First-principles data

formula; symmetry; case; theory; remark; result
InP; -; Re replacing In, spin state with total moment 2 μB for defect charge +2 and 1 μB for defect charge +1; DFT-r2SCAN; such energies were too low in their lab check; "vertical emission energy if radiative (electron capture at charge +2) 0.85 eV; vertical photoionization energy (electron release from charge +1) 1.03 eV; vertical photoionization energy (hole release from charge +2) 0.18 eV"
bare (110) face of NiAl; -; C atom (bonded to 3 H and C) of intact adsorbed EtNH2, at a coverage of 1.08/nm²; r2SCAN ΔSCF on r2SCAN+rVV10 geometries; "its lab check passed, but had no case like this; the hole is probably overscreened in this small cell; a charge-transfer final state, so the main line may lie higher"; core-level C 1s binding energy (from the Fermi level, calibrated to one measured line) 286.26 eV
amorphous InGaZnO4 cooled from the melt at 270 K/ps; -; "O atom (bonded to 3 In and 1 Ga; 3.03 Å from the defect) at an O vacancy with one H 4.0 Å away (charge -1; as H on metal; the missing O was bonded to 2 In and 1 Ga; the metals nearest to the vacant site are Zn at 1.7 Å, In at 2.0 Å, In at 2.5 Å, Zn at 3.0 Å and Ga at 3.5 Å)"; DFT-r2SCAN; "not checked against measurements; a learned potential made the glass; it may ionize in a larger cell; metals trap two of the electrons, and in HSE06 such forms are almost never as stable as charge +1; without the cell's charged background, about 0.2 eV higher per unit of positive charge; with the core hole its sign may differ"; "initial-state O 1s binding-energy shift (relative to its element's mean in the defect-free film) 0.08 eV; initial-state O 1s binding-energy shift (relative to the same atom without the defect) -0.29 eV"
W; Im-3m, no. 229; [010] step on the (100) surface, W atom coordinated by 8 atoms within 3.28 Å, non-reconstructed (501) vicinal with single-height steps separating terraces of width 7.9 Å; DFT-PBEsol; -; "outward displacement from the bulk site (normal to the vicinal surface) -0.20 Å; mean change in its bond lengths from the bulk -2.9 %; centre of its occupied d states (relative to the Fermi level) -2.17 eV"
Zr(C2H5)Br3* + H* → ZrBr3* + C2H6* on Al-terminated D0₂₃-ZrAl3(110); -; -; optB88-vdW//rev-vdW-DF2; the same calculation in rev-vdW-DF2 missed its lab check; activation barrier from the separately adsorbed reactants 0.80 eV
Ag substituting for Ti at the (113) twin boundary in C54 TiSi2; -; substituting for Ti 1.2 Å from the boundary plane, one solute atom per 0.72 nm², with a the shortest axis and c the longest; DFT-r2SCAN; not checked against measurements; segregation energy from a substitutional site in bulk TiSi2 (negative if bound) -1.60 eV
SiIN(CH3)2* → N(CH3)2* + SiI* on Si/Ti-terminated Ti5Si3(0001); -; -; harmonic transition-state theory on r2SCAN+rVV10//rev-vdW-DF2; "the same calculation in rev-vdW-DF2 missed its lab check on barriers; run without spin, with rev-vdW-DF2's change with spin added; the program warned about an electronic state"; "log10 of the forward rate constant in s⁻¹ (200 °C) 0.6; log10 of the forward rate constant in s⁻¹ (300 °C) 2.9; log10 of the forward rate constant in s⁻¹ (400 °C) 4.6; log10 of the backward rate constant in s⁻¹ (300 °C, per site at unit coverages) 3.3"
Mo-atom interstitial in amorphous SiCN:H film material with hydrogen concentration of 21 at.%; -; ensemble mean over amorphous models, lowest-energy site in each; PBEsol on r2SCAN geometries; "not checked against measurements; the glass is a bond-switching model; the guest binds to a flaw of the glass in some cells; inside a band"; transition level above valence band (+4/+3) -0.83 eV